formula & symmetry & system & theory & remark & result \\
\hline
alpha-Al$_2$O$_3$ & - & N–Cl defect pair (N$_\text{O}$–Cl$_\text{O}$), in the q = +2 charge state & r2SCAN meta-GGA & such values missed their lab check, which had only other elements & Al 2p binding energy shift relative to defect-free bulk in the initial-state approximation (single atom 1.9 Å from the defect centre) 1.17 eV; Al 2p binding energy shift relative to defect-free bulk in the initial-state approximation (single atom 2.3 Å from the defect centre) 0.67 eV; Al 2p binding energy shift relative to defect-free bulk in the initial-state approximation (single atom 2.4 Å from the defect centre) 0.77 eV; Al 2p binding energy shift relative to defect-free bulk in the initial-state approximation (single atom 2.6 Å from the defect centre) 1.05 eV; Al 2p binding energy shift relative to defect-free bulk in the initial-state approximation (single atom 2.7 Å from the defect centre) 0.81 eV; Al 2p binding energy shift relative to defect-free bulk in the initial-state approximation (single atom 2.8 Å from the defect centre) 0.97 eV \\
the gas-phase dissociative ionization e⁻ + Al(GeH3)Cl2 → AlCl2⁺ + GeH3 + 2 e⁻ & - & - & B2GP-PLYP-D3(BJ)//ωB97X-D3(BJ) & not checked against measurements & thermodynamic energy threshold E$_{thr}$ at 0 K 10.78 eV \\
bixbyite In$_2$O$_3$ & Ia$\bar{3}$ & Si–N defect pair (Si$_\text{In}$–N$_\text{O}$), charge +1, spin 1/2, on the In site with 6 O at a mean 2.19 Å, about C1 symmetry, nucleus: O with 1 Si at 1.68 Å and 2 In at 2.47 to 2.48 Å, 2.74 Å from the atom with the most spin & r²SCAN on HSE06 geometries & this charge is never the stable one; in a test radical the isotropic part was over 25% off the all-electron value & ¹⁷O isotropic hyperfine coupling constant -10.3 MHz; electron–nuclear dipolar coupling constant T for ¹⁷O (A∥ = A$_{iso}$ + 2T) -7.50 MHz \\
HfSiO$_4$ & I4$_1$/amd & interstitial K atom (K$_\text{i}$), chemical potentials referenced to the elemental phases & r²SCAN with HSE06 band edges & a lower state may be missing; not checked against measurements & defect formation energy E^f for a mid-gap Fermi level 5.22 eV; lowest-formation-energy charge state at midgap 1 e \\